compound, method, remark, result
amorphous C₀.₇₅H₀.₁₅B₀.₁ (ρ = 2.943 g/cm³), r²SCAN+rVV10, a learned potential made the glass; the glass is under strong stress, phonon heat capacity C_v(100 K) in the harmonic approximation 0.0657 J g⁻¹ K⁻¹; phonon heat capacity C_v(150 K) in the harmonic approximation 0.184 J g⁻¹ K⁻¹; phonon heat capacity C_v(200 K) in the harmonic approximation 0.344 J g⁻¹ K⁻¹; phonon heat capacity C_v(250 K) in the harmonic approximation 0.525 J g⁻¹ K⁻¹; phonon heat capacity C_v(300 K) in the harmonic approximation 0.712 J g⁻¹ K⁻¹; phonon heat capacity C_v(400 K) in the harmonic approximation 1.06 J g⁻¹ K⁻¹
amorphous Ge40In17Te43, r²SCAN+rVV10, a learned potential made the glass, phonon heat capacity C_v(100 K) in the harmonic approximation 0.189 J g⁻¹ K⁻¹; phonon heat capacity C_v(150 K) in the harmonic approximation 0.214 J g⁻¹ K⁻¹; phonon heat capacity C_v(200 K) in the harmonic approximation 0.225 J g⁻¹ K⁻¹; phonon heat capacity C_v(250 K) in the harmonic approximation 0.230 J g⁻¹ K⁻¹; phonon heat capacity C_v(300 K) in the harmonic approximation 0.234 J g⁻¹ K⁻¹; phonon heat capacity C_v(400 K) in the harmonic approximation 0.237 J g⁻¹ K⁻¹
amorphous Ga₀.₃S₀.₇, r²SCAN+rVV10, a learned potential made the glass, phonon heat capacity C_v(100 K) in the harmonic approximation 0.295 J g⁻¹ K⁻¹; phonon heat capacity C_v(150 K) in the harmonic approximation 0.390 J g⁻¹ K⁻¹; phonon heat capacity C_v(200 K) in the harmonic approximation 0.450 J g⁻¹ K⁻¹; phonon heat capacity C_v(250 K) in the harmonic approximation 0.486 J g⁻¹ K⁻¹; phonon heat capacity C_v(300 K) in the harmonic approximation 0.510 J g⁻¹ K⁻¹; phonon heat capacity C_v(400 K) in the harmonic approximation 0.536 J g⁻¹ K⁻¹
amorphous W₅₆Co₃₉Si₅, r2SCAN meta-GGA, a learned potential made the glass; some cells are partly ordered, phonon heat capacity C_v(100 K) in the harmonic approximation 0.123 J g⁻¹ K⁻¹; phonon heat capacity C_v(150 K) in the harmonic approximation 0.154 J g⁻¹ K⁻¹; phonon heat capacity C_v(200 K) in the harmonic approximation 0.170 J g⁻¹ K⁻¹; phonon heat capacity C_v(250 K) in the harmonic approximation 0.178 J g⁻¹ K⁻¹; phonon heat capacity C_v(300 K) in the harmonic approximation 0.183 J g⁻¹ K⁻¹; phonon heat capacity C_v(400 K) in the harmonic approximation 0.188 J g⁻¹ K⁻¹
"amorphous In₂O₃-SnO₂-SiO₂ (32.5 mol% In₂O₃ and 15.9 mol% SiO₂, balance SnO₂)", r²SCAN+rVV10, a learned potential made the glass, phonon heat capacity C_v(500 K) in the harmonic approximation 0.454 J g⁻¹ K⁻¹; phonon heat capacity C_v(600 K) in the harmonic approximation 0.470 J g⁻¹ K⁻¹
amorphous Sb₅₅Se₃₈Sn₇, r²SCAN+rVV10, a learned potential made the glass, phonon heat capacity C_v(100 K) in the harmonic approximation 0.190 J g⁻¹ K⁻¹; phonon heat capacity C_v(150 K) in the harmonic approximation 0.213 J g⁻¹ K⁻¹; phonon heat capacity C_v(200 K) in the harmonic approximation 0.223 J g⁻¹ K⁻¹; phonon heat capacity C_v(250 K) in the harmonic approximation 0.228 J g⁻¹ K⁻¹; phonon heat capacity C_v(300 K) in the harmonic approximation 0.230 J g⁻¹ K⁻¹; phonon heat capacity C_v(400 K) in the harmonic approximation 0.233 J g⁻¹ K⁻¹
"amorphous In₂O₃-SnO₂-ZnO-SiO₂ (26.5 mol% SnO₂, 19.1 mol% ZnO and 7.4 mol% SiO₂, balance In₂O₃)", r²SCAN+rVV10, a learned potential made the glass, phonon heat capacity C_v(100 K) in the harmonic approximation 0.170 J g⁻¹ K⁻¹; phonon heat capacity C_v(150 K) in the harmonic approximation 0.248 J g⁻¹ K⁻¹; phonon heat capacity C_v(200 K) in the harmonic approximation 0.307 J g⁻¹ K⁻¹; phonon heat capacity C_v(250 K) in the harmonic approximation 0.350 J g⁻¹ K⁻¹; phonon heat capacity C_v(300 K) in the harmonic approximation 0.382 J g⁻¹ K⁻¹; phonon heat capacity C_v(400 K) in the harmonic approximation 0.421 J g⁻¹ K⁻¹
amorphous C29N25H23Si23 at 2.001 g/cm³, r²SCAN+rVV10, a learned potential made the glass, phonon heat capacity C_v(500 K) in the harmonic approximation 1.22 J g⁻¹ K⁻¹; phonon heat capacity C_v(600 K) in the harmonic approximation 1.33 J g⁻¹ K⁻¹